Computed values

Task: estimate the transition-state theory on rev-vdW-DF2 with r2SCAN+rVV10's prefactor result for a single Au adatom on hydroxylated α-Al2O3(0001), with 15.3 bridging OH per nm² (remark: the same calculation in r2SCAN+rVV10 missed its lab check on barriers).
Answer: rate per path of hopping in the second easiest direction (25 °C) 4700 s⁻¹, rate per path of hopping in the second easiest direction (100 °C) 270000 s⁻¹, rate per path of hopping in the second easiest direction (250 °C) 2.6e+07 s⁻¹ and rate per path of hopping in the second easiest direction (400 °C) 3.3e+08 s⁻¹

Q: What does r2SCAN meta-GGA give for a Zn atom (bonded to 4 O; 3.97 Å from the defect) at an O vacancy (charge 0; the missing O was bonded to 4 Zn; nearest metals Zn at 1.6 Å, Zn at 1.8 Å, Zn at 1.8 Å, Zn at 2.2 Å and Zn at 2.7 Å) in amorphous In-Zn mixed oxide with a molar In-to-Zn ratio of 1:5 (remark: not checked against measurements; a learned potential made the glass; it may ionize in a larger cell; with the core hole its sign may differ)?
A: The initial-state Zn 1s binding-energy shift (relative to its element's mean in the defect-free film) is 0.36 eV and the initial-state Zn 1s binding-energy shift (relative to the same atom without the defect) is -0.01 eV.

Task: estimate the r2SCAN meta-GGA result for an O atom (bonded to 3 In and 1 Ga; to 2 In and 1 Ga without the defect; 2.76 Å from the defect) at interstitial H (charge -1; as a hydroxyl; nearest metals Ga at 2.5 Å, In at 2.7 Å, In at 2.8 Å, In at 3.0 Å and Ga at 3.0 Å) in amorphous indium gallium zinc oxide with an atomic ratio of In:Ga:Zn = 2:3:1 (remark: not checked against measurements; a learned potential made the glass; it may ionize in a larger cell; metals trap two of the electrons, and in HSE06 such forms are almost never as stable as charge +1; without the cell's charged background, about 0.2 eV higher per unit of positive charge; with the core hole its sign may differ).
Answer: initial-state O 1s binding-energy shift (relative to its element's mean in the defect-free film) 0.25 eV and initial-state O 1s binding-energy shift (relative to the same atom without the defect) 0.36 eV

Task: estimate the r2SCAN meta-GGA result for a zinc interstitial defect (Zn_i) in rhombohedral BTO.
Answer: distance from the Zn atom to its nearest neighbour, O (charge +2) 1.96 Å and distance from the Zn atom to its nearest neighbour, O (charge +1) 1.96 Å